First-principles data

| Crystal | Symmetry | System | Method | Remark | Result |
|---|---|---|---|---|---|
| IrCu4Ag | P3m1 | +1% uniaxial strain along [11-20] | r²SCAN | - | strain energy 0.546 meV atom⁻¹; uniaxial stress (+ tensile, − compressive) 1.353 GPa |
| Pb₄SnS₃Se₂ | No. 139 | uniaxially strained by -1% along [110] | N12 | - | strain energy 1.233 meV atom⁻¹; uniaxial stress (+ tensile, − compressive) -1.325 GPa |
| PuRh₃ | No. 221 | +3% (110) biaxial strain | PET-OMat-S (machine-learned potential) | - | strain energy 24.48 meV atom⁻¹; half-trace of the in-plane stress tensor (compression negative) 7.987 GPa |
| Ag4Zn2SnSiO8 | P1 | -1.6% biaxial strain in the (100) plane | GGA-PBEsol | - | strain energy 2.900 meV atom⁻¹; half-trace of the in-plane stress tensor (compression negative) -1.957 GPa |
| Fe₃Sn | No. 194 | -0.5% (101̄0) biaxial strain | HSE | doubtful | strain energy 0.525 meV atom⁻¹; half-trace of the in-plane stress tensor (compression negative) -1.032 GPa |
| SrCu₂GeS₄ | No. 154 | uniaxially strained by +1.5% along [112̄0] | r²SCAN | - | strain energy 1.118 meV atom⁻¹; uniaxial stress (+ tensile, − compressive) 1.239 GPa |
| RhSn₂ | No. 64 | uniaxially strained by +1% along [100] | HSE | - | strain energy 0.895 meV atom⁻¹; uniaxial stress (+ tensile, − compressive) 1.524 GPa |
| Ge₃SnSe₂Te₂ | No. 99 | [110] axis strained by +1.6%, remaining dimensions unchanged | GGA-PBEsol | - | strain energy 2.891 meV atom⁻¹; uniaxial stress (+ tensile, − compressive) 2.314 GPa |
| CuAu5In2 | Pmm2 | +2% biaxial strain in the (010) plane | GGA-PBEsol | - | strain energy 3.597 meV atom⁻¹; half-trace of the in-plane stress tensor (compression negative) 1.593 GPa |
| Sc₄C₃ | No. 220 | +1.5% (001) biaxial strain | r²SCAN | - | strain energy 4.049 meV atom⁻¹; half-trace of the in-plane stress tensor (compression negative) 3.119 GPa |
| BiAlB2O6 | C2 | +3.38% shear strain between [100] and [010] | GGA-PBEsol | - | strain energy 1.582 meV atom⁻¹; shearing stress 1.057 GPa |
| HgMg4S5 | I-4 | +3% uniaxial strain along [110] | CHGNet 0.3.0 (machine-learned potential) | - | strain energy 1.172 meV atom⁻¹; uniaxial stress (+ tensile, − compressive) 0.587 GPa |
| A15 Nb₃Au | - | (111) biaxial strain, ε∥ = +3%, ε⊥ = 0 | r²SCAN | doubtful | strain energy 36.81 meV atom⁻¹ |
| Hg₃Zn₃Se₄Te₂ | No. 8 | -1.6% (100) biaxial strain | PET-MAD-S 1.6+D3(BJ) (machine-learned potential) | - | strain energy 3.248 meV atom⁻¹; half-trace of the in-plane stress tensor (compression negative) -1.170 GPa |
| BaPdF₅ | No. 71 | (001) biaxial strain, ε∥ = +1%, ε⊥ = 0 | MACE-MPA-0 (machine-learned potential) | - | strain energy 1.618 meV atom⁻¹; half-trace of the in-plane stress tensor (compression negative) 1.270 GPa |
| Rb2K2ZnP2 | R-3m | +3.6% uniaxial strain along [1-100] | PET-OMat-S (machine-learned potential) | - | strain energy 2.752 meV atom⁻¹; uniaxial stress (+ tensile, − compressive) 0.628 GPa |
| MgAl2GeO6 | P-3m1 | -1.6% biaxial strain in the (0001) plane | LDA | - | strain energy 7.066 meV atom⁻¹; half-trace of the in-plane stress tensor (compression negative) -7.031 GPa |
| pseudowollastonite-type strontium metasilicate | - | uniaxially strained by -1.2% along [010] | rigid-ion Morse (force field) | - | strain energy 0.328 meV atom⁻¹; uniaxial stress (+ tensile, − compressive) -0.572 GPa |
| BaPdGa₆ | No. 123 | -1% (001) biaxial strain | r²SCAN | - | strain energy 1.424 meV atom⁻¹; half-trace of the in-plane stress tensor (compression negative) -1.086 GPa |
| Ag2CeN2 | P-3m1 | +1.2% biaxial strain in the (0001) plane | MACE-MPA-0 (machine-learned potential) | - | strain energy 2.426 meV atom⁻¹; half-trace of the in-plane stress tensor (compression negative) 2.000 GPa |
| Cd2ZnSSe2 | Cmc21 | +1.2% uniaxial strain along [100] | PET-OMat-S (machine-learned potential) | - | strain energy 0.604 meV atom⁻¹; uniaxial stress (+ tensile, − compressive) 0.616 GPa |
| cubic bismuth stannate | - | -2% (110) biaxial strain | GGA-PBEsol | - | strain energy 10.31 meV atom⁻¹; half-trace of the in-plane stress tensor (compression negative) -5.887 GPa |
| Fe3GaN | Cmcm | +1.5% biaxial strain in the (001) plane | PET-OMat-S (machine-learned potential) | - | strain energy 3.374 meV atom⁻¹; half-trace of the in-plane stress tensor (compression negative) 3.149 GPa |
| 9R-barium ruthenate | - | uniaxially strained by +1.5% along [11̄00] | SevenNet-l3i5 (machine-learned potential) | - | strain energy 1.161 meV atom⁻¹; uniaxial stress (+ tensile, − compressive) 1.724 GPa |
| lithium nitride (Li₃N) | No. 191 | +1% (0001) biaxial strain | PET-OMAD-S (machine-learned potential) | - | strain energy 1.023 meV atom⁻¹; half-trace of the in-plane stress tensor (compression negative) 1.318 GPa |
| SnGe₂SeTe₂ | No. 8 | uniaxially strained by -1.5% along [010] | LDA | - | strain energy 1.359 meV atom⁻¹; uniaxial stress (+ tensile, − compressive) -1.110 GPa |
| Sn₃Ge₂Si₇ | No. 8 | [001] axis strained by +2.4%, remaining dimensions unchanged | PET-OMat-S (machine-learned potential) | - | strain energy 4.282 meV atom⁻¹; uniaxial stress (+ tensile, − compressive) 2.361 GPa |
| TiRuSi | No. 62 | uniaxially strained by -2% along [010] | GGA-PBEsol | - | strain energy 3.004 meV atom⁻¹; uniaxial stress (+ tensile, − compressive) -3.237 GPa |
| Mg₅NiIn | No. 123 | -1.5% (001) biaxial strain | r²SCAN | doubtful | strain energy 1.713 meV atom⁻¹ |
| HfZrTi₂Si₈ | No. 6 | -1.6% (100) biaxial strain | SevenNet-l3i5 (machine-learned potential) | - | strain energy 4.613 meV atom⁻¹; half-trace of the in-plane stress tensor (compression negative) -2.964 GPa |
| ScTiPd₆ | No. 123 | (001) biaxial strain, ε∥ = +2%, ε⊥ = 0 | PET-OMat-S (machine-learned potential) | - | strain energy 12.67 meV atom⁻¹; half-trace of the in-plane stress tensor (compression negative) 6.189 GPa |
| C₆H₆N₄O₂ | No. 2 | -3% (001) biaxial strain | rVV10 | - | strain energy 1.627 meV atom⁻¹; half-trace of the in-plane stress tensor (compression negative) -0.964 GPa |